DFT results

Crystal	Symmetry	Case	Theory	Surface energy σ [J m⁻²]
BaAgZn intermetallic	P-6m2	(0001)-oriented surface	r²SCAN	0.63